Computed values

At the RPBE//r2SCAN+rVV10 level, the reaction Et* + H* → C2H6 (ligand's removal by adsorbed hydrogen; following C2H6 → Et* + H*) on bare Cu(111) facet (0.88 nm² simulation cell) (remark: not checked against measurements) shows a reaction energy to the separated products of -1.57 eV, a ΔE_rxn (adsorbed products, before desorption) of -1.36 eV and an energy of desorption of the gaseous product of -0.20 eV. According to DFT (r2SCAN), an ordered substitutional alloy with Cu occupying 1/16 of the Mo sites in Mo (space group No. 229) (Mo₁₅Cu cell in Pm-3m, no net charge, uniaxial-stress tension in [100], other stress components zero) has an interatomic distance for the most elongated Mo–Mo neighbor pair under 0% tensile strain of 3.155 angstrom, an interatomic distance for the most elongated Mo–Mo neighbor pair under 1% tensile strain of 3.189 angstrom, an interatomic distance for the most elongated Mo–Mo neighbor pair under 2.5% tensile strain of 3.241 angstrom, an interatomic distance for the most elongated Mo–Mo neighbor pair under 5% tensile strain of 3.329 angstrom, an interatomic distance for the most elongated Mo–Mo neighbor pair under 7.5% tensile strain of 3.416 angstrom and an interatomic distance for the most elongated Mo–Mo neighbor pair under 10% tensile strain of 3.501 angstrom. At the HISS level, a vacancy–barium defect pair (V_O–Ba_Hf) in monoclinic HfO₂ (oxygen site having 3 hafnium neighbours, mean distance 2.08 Å, excess of spin-up over spin-down worth 0 μB at charge -2 and 1 μB at charge -3) (remark: the host also self-traps holes; such values missed their lab check) shows a vertical emission energy for radiative capture of a hole by the defect in charge state -3 of 5.48 eV. According to DFT (r2SCAN), an O atom (bonded to 4 Zn; 3.73 Å from the defect) at interstitial H (charge -1; as H on metal; nearest metals Zn at 1.6 Å, Zn at 1.6 Å, Zn at 2.6 Å, Zn at 2.7 Å and Zn at 2.9 Å) in amorphous indium zinc oxide with an atomic In:Zn ratio of 1:5 (remark: such values missed their lab check; a learned potential made the glass; the structure isn't a minimum in HSE06; usually not the lowest form at this charge; includes a lasting rearrangement of the glass) has a C_Q(¹⁷O) of 2.49 MHz and an electric-field-gradient (EFG) asymmetry η of 0.19. According to r2SCAN with HSE06 band edges, a substitutional platinum impurity at the tin site in rutile SnO₂ (space group No. 136) has a zero-phonon line energy E_ZPL for capture of an electron by the defect with charge +1 of 1.63 eV, a dFC (electron capture, initial charge state +1) of 0.58 eV, an average phonon energy for electron capture in charge state +1 of 80 meV, a S (Huang–Rhys, lower bound) for e⁻ capture at q = +1 of 7.3, a classical electron capture barrier for charge state +1 of 0.47 eV and a PL FWHM (300 K, electron capture, initial charge +1) of 0.53 eV. According to DFT (PBEsol), the band of the Si-O stretch of O bonded to Hf and Si (mixed with the motion of the slab's own bonds; one mode per cell) at the reacting site after the step O-H* + HfCl4 → O-HfCl3* + HCl on a-SiO₂ with 4.1 surface OH sites per nm² (slab model with a cell area of 1.5 nm²) (remark: such values missed their lab check in r2SCAN+rVV10; one small patch, and a learned potential made the glass; the product may have lower forms) has a vibrational frequency in the harmonic approximation of 1061 cm-1. According to r2SCAN on PBEsol geometries, substitutional Sn (Nb site) at the 1/2⟨111⟩ dislocation of screw character in Nb (space group No. 229) (b = 1/2⟨111⟩, ξ ∥ ⟨111⟩, defect repeated periodically every 8.5 Å along the line) (remark: this method missed its lab check in other metals; only the best place tried, as it's hardly bound or is repelled) has a dislocation binding energy Eb (Eb > 0 means attraction) of -0.09 eV. At the PBE0-D3(BJ)/SMD//B3LYP-D4 level, the cleavage of the Si–N bond in the silicon nitride model cluster Si(OH)₃-NHSi(OH)₃ by aqueous OH⁻ in the presence of N(CH₃)₄⁺ (associative mechanism, 3 additional explicit waters, preformed etchant complex at 1 mol/L) (remark: this method missed its lab check; ωB97M-V's Si-N barriers are far below those from measured etch rates) shows a maximum Gibbs energy rise from the reactants or any minimum to a later transition state at 25 °C of 53.7 kJ mol⁻¹ and a log10 of the Eyring rate constant per bond (s⁻¹) at 25 °C and 1 M preassociated etchant of 3.4. According to hybrid DFT (HSE06), a substitutional titanium impurity at the aluminum site in luzonite-type Ga₃AlAs₄ (ordered alloy) has a dNN(Ti–As) at q = +1 of 2.47 angstrom, a Ti dopant offset from the lattice site at q = +1 of 0.02 angstrom, a dNN(Ti–As) at q = -1 of 2.54 angstrom and a Ti dopant offset from the lattice site at q = -1 of 0.01 angstrom. At the dielectric-dependent r2SCAN hybrid on r2SCAN geometries level, Mg interstitial at an a-type TED in GaN (space group No. 186) (Burgers vector 1/3⟨11-20⟩, line along [0001], glide plane (1-100), core structure: 8 ring, one defect per 10.4 Å of line) (remark: the same calculation in r2SCAN missed its lab check in Si; the clean core has a lower form, which was corrected for; the core shifts or is rebuilt, so it depends on the defects' spacing) shows an Eb to the dislocation (Eb > 0 attractive), EF at midgap, q_core = +1, q_bulk = +2 of 3.99 eV. At the DFT (r2SCAN) level, 1.56 at.% Mg-substituted Ge (Fd-3m, impurity density 6.8×10²⁰ cm⁻³) (periodic array of neutral dopants, at the undoped r2SCAN lattice, conduction band edge taken at L) (remark: not checked against measurements) shows a (E_VBM − EF)_SOC − (E_VBM − EF)_noSOC for the rigid-band pristine host with the same number of holes of 0.092 eV. According to DFT (r2SCAN), a substitutional platinum impurity at the titanium site in rutile TiO₂ (total spin moment of 1 μB in the +1 charge state and 0 μB in the 0 charge state) (remark: depends on the cell's size; the host also self-traps holes; from an extrapolated curve; such barriers missed their lab check, and real ones can be far lower) has a Marcus barrier for valence-band hole capture by the 0 charge state of 0.05 eV. At the DD-r2SCAN level, As on Ge's site next to P on Ge's site in diamond-cubic Ge (space group Fd-3m) (net spin 0 μB at charge +2 and 1 μB at charge +1) (remark: the pair isn't bound at some charges) shows a (2+/+) double donor level above the valence band of 0.12 eV and a (2+/+) double donor level below the conduction band of 0.58 eV. According to RPBE//rev-vdW-DF2, surface-bound AlHCl on aluminum-terminated Ni₂Al₃(10-11) (remark: the same calculation in rev-vdW-DF2 missed its lab check) has a reaction energy for formation from Al(s) and HCl(g) of -1.84 eV. According to collision-limit rate theory on ωB97M-V//ωB97X-D3(BJ), gas-phase ligand exchange between Hf(CH₃)₂F₂ and Al(CH₃)₃ to form Hf(CH₃)₃F and Al(CH₃)₂F (remark: not checked against measurements; no saddle was found, and the real rate may be far lower) has a log₁₀ of an upper limit to the reaction efficiency per collision at 100 °C in the high-pressure limit of -3.8, a log₁₀ of an upper limit to the reaction efficiency per collision at 200 °C in the high-pressure limit of -2.8, a log₁₀ of an upper limit to the reaction efficiency per collision at 300 °C in the high-pressure limit of -2.1 and a log₁₀ of an upper limit to the reaction efficiency per collision at 400 °C in the high-pressure limit of -1.7. At the PBE0-D3(BJ)/SMD//B3LYP-D4 level, the aqueous cleavage of the Si-B bond of SiH2(OH)-BH3⁻ (a cluster model of boron-doped silicon) by OH⁻ with N(CH3)4⁺ (with 3 extra waters treated explicitly, 1 mol L⁻¹ preassembled etchant, direct pathway involving no adduct) (remark: this method missed its lab check) shows a Gibbs free energy of association of the separated reactants into the reactant complex at 25 °C of 7.1 kJ mol⁻¹, a ΔG(TS1) vs. separated reactants (H transfer, 25 °C) of 134.0 kJ mol⁻¹, a Gibbs free energy of the intermediate (bond intact) relative to the separated reactants at 25 °C of 68.3 kJ mol⁻¹, a Gibbs energy of the second transition state relative to the separated reactants (Si-O forms, Si-B breaks and 2 H transfers, 25 °C) of 116.0 kJ/mol and a ΔG of the product complex vs. separated reactants (25 °C) of -95.5 kJ mol⁻¹. At the ωB97X-D3(BJ) level, the gas-phase silylation Ni(CH2CHCH2)Cp + Si2Cl6 → Ni(SiCl3)Cp + SiCl3CH2CHCH2 (remark: a ground state's spin is unsure) shows a reaction entropy ΔSr (298 K, 1 bar) of 58.7 J/(mol K) and a ΣZPE(products) − ΣZPE(reactants) of -1.5 kJ mol⁻¹. At the PBEsol on HSE06 geometries level, a vacancy–nitrogen defect pair (V_Ga–N_P) in zincblende GaP (space group No. 216) (charge -2, spin 1/2, about C1 symmetry, nucleus: P with 4 Ga at 2.36 to 2.41 Å, 7.45 Å from the atom with the most spin) (remark: the isotropic part lacks core polarization; in a test radical the isotropic part was over 25% off the all-electron value) shows an isotropic hfcc a(³¹P) of 28.9 MHz and a ³¹P anisotropic hyperfine coupling constant b (A∥ = a + 2b) of 13.6 MHz. According to HISS, vacant N site near the boundary between Al₂O₃ and GaN(0001) (depth 0.9 Å in the GaN, N-polar (000-1) face against Al₂O₃, interface 2) (remark: one site in one model; one charge is only metastable; the same calculation in HSE06 missed its lab check) has an energy of the +1/0 transition level relative to the valence-band edge of GaN of 4.30 eV and an energy of the 0/-1 transition level relative to the valence-band edge of GaN of 4.37 eV. At the PBE0-D3(BJ) on r2SCAN+rVV10 geometries level, the reaction Si-O + HF → Si-F + H-O of one molecule with one Si-O bond in amorphous phase of La₂Si₂O₇ (single site picked for low TS energy, d(Si–O) = 1.61 Å, attacked Si coordination 4 O, leaving O coordination 1 Si + 2 La, angles to the bond at that O = 121°, 125°) (remark: a learned potential made the glass) shows a calculated band gap at Γ of the host cell before the molecule is added of 6.96 eV and a calculated supercell band gap at Γ with the unreacted molecule nearby of 7.03 eV. According to DD-RSH-CAM, interstitial cobalt in zincblende ZnS (space group No. 216) (remark: a lower state may be missing; less sure for a partly filled d or f shell; this method missed its lab check) has a (2+/+) double donor level above the valence band of 2.11 eV and a (2+/+) double donor level below the conduction band of 1.99 eV. At the harmonic transition-state theory on RPBE//rev-vdW-DF2 level, Al(CH₃)₃* ⟶ Al(CH₃)₂* + CH₃* on Al/Ni-terminated NiAl(110) with a CH₂CHCH₂ areal density of 3.2 per nm² (periodic surface cell of 0.94 square nanometres) (remark: the saddle has no imaginary mode on a rigid slab) shows a log10 of the reverse rate constant in s⁻¹ at 300 °C, per site at unit coverages of 4.4. At the r2SCAN+rVV10//rev-vdW-DF2 level, the reaction Al(CH3CH(CH2)CH3)(Me-amd)* → Al(Me-amd)* + CH3CH(CH2)CH3* on Al/Ru-terminated RuAl(110) (Me-amd: N,N'-dimethylacetamidinate) (remark: this method puts whole depositions too far uphill; the slab's lower magnetic state isn't used) shows a reaction energy with each species adsorbed separately of -0.17 eV. According to r2SCAN + transition-state theory with a kT/h prefactor, a Ge dangling bond (backed by two Si and one Ge) near the interface of SiO2 on relaxed Si0.25Ge0.75(001) (0.9 Å into the Si0.25Ge0.75 from interface 1, total charge 0, reaction: Ge-H → H in one of that atom's back bonds) (remark: one path at one site in one model; the products have a lower arrangement; the same calculation in HSE06 missed its lab check) has a log10 of the backward rate constant in s⁻¹, including ZPE correction, at 125 °C of 10.6 and a log10 of the backward rate constant in s⁻¹, including ZPE correction, at 400 °C of 11.8. At the RPBE//rev-vdW-DF2 level, CH₃CH(CH₃)OH on Ru(0001) with 1.9 chd nm⁻² preadsorbed (1.59 nm² cell, chd: 1,3-cyclohexadiene) (remark: the same calculation in rev-vdW-DF2 missed its lab check on clean surfaces; the clean surface's cell may differ in width) shows an E_ads − E_ads(clean surface), positive if weaker of 0.31 eV. At the DFT (r2SCAN) level, F-43m AlP with [Cd_Al] = 1.5×10²¹ cm⁻³ (6.25% of Al sites) (without spin-orbit coupling, periodic arrangement of neutral dopant atoms, undoped bulk r2SCAN cell dimensions) (remark: not checked against measurements) shows an E_VBM − EF of 0.157 eV and a distance of the Fermi level below the bottom of the conduction band of 1.984 eV. At the transition-state theory on RPBE//r2SCAN+rVV10 level, the etch step (*Si)(*SiH)Si(OH)2 + H2O(g) + H2O(g) → (*Si)Si(OH)3 + *SiH2 + H2O(g) (H2O breaking the Si-Si chain bond, with a second H2O as the proton's relay; once the site has reacted with 1 H2O) on Si(110), with one H on each top Si atom (1.25 nm² cell) (remark: r2SCAN+rVV10 missed its lab check on barriers) shows a base-10 logarithm of the first-order rate constant in s⁻¹ for reaction of the adsorbed reactant at 25 °C of -26.2, a base-10 logarithm of the first-order rate constant in s⁻¹ for reaction of the adsorbed reactant at 250 °C of -10.2 and a base-10 logarithm of the first-order rate constant in s⁻¹ for reaction of the adsorbed reactant at 600 °C of -1.7. At the hybrid DFT (HSE06) level, a substitutional silver impurity at the silicon site in 3C-SiC (total spin moment of 2 μB in the +1 charge state and 3 μB in the 0 charge state) shows a (+/0) donor level above the valence band of 0.39 eV and a donor ionization energy (+/0) of 1.84 eV. According to hybrid DFT (HSE06), a vacancy–arsenic defect pair (V_Ga–As_Ga) in zincblende GaAs (space group No. 216) (charge 0, spin 1/2, about C1 symmetry, nucleus: As with 4 As at 2.48 Å, part of the defect, 4.67 Å from the atom with the most spin) (remark: probably depends on the cell's size; rough, as it's sensitive to the k-mesh; the isotropic part lacks core polarization; in a test radical the isotropic part was over 25% off the all-electron value) has a smallest-magnitude principal value of the ⁷⁵As hyperfine tensor of -8.94 MHz, an arsenic-75 hyperfine tensor eigenvalue with the middle absolute value of -9.55 MHz and a principal HFCC A(⁷⁵As), greatest in magnitude of -10.0 MHz. According to r2SCAN+rVV10//rev-vdW-DF2, CH₃CH₂I adsorbed on Rh(111) with an Cl precoverage of 6.0 nm⁻² (periodic surface cell of 1.01 square nanometres) (remark: the same calculation in rev-vdW-DF2 missed its lab check on clean surfaces; the slab's lower magnetic state isn't used) has a chemisorption or physisorption energy (negative if bound) of -1.23 eV and an E_ads − E_ads(clean surface), positive if weaker of 0.34 eV. At the RPBE on r2SCAN geometries level, a substitutional indium impurity at the titanium site in TiSi (space group No. 62) (chemical potentials bounded by the elemental phases or spontaneous vacancy formation, competing compounds not considered) (remark: not checked against measurements) shows a heat of solution of bulk indium at the Ti-rich limit of 4.11 eV and a heat of solution of bulk indium at the Si-rich limit of 2.63 eV. According to r2SCAN+rVV10, a gain peak (mostly the O-H stretch of weakly hydrogen-bonded OH bonded to two Al; the lower in wavenumber of 2 such) in the infrared difference spectrum (after less before, reacting groups only, field normal to the surface, 20 cm-1 line width) of the step O-H* + HfBr4 → O-HfBr3* + HBr on hydroxylated α-Al2O3(0001), with 15.3 bridging OH per nm² (1.4 nm² cell) (remark: such values missed their lab check in r2SCAN+rVV10; the product may have lower forms) has a vibrational frequency in the harmonic approximation of 3693 cm-1.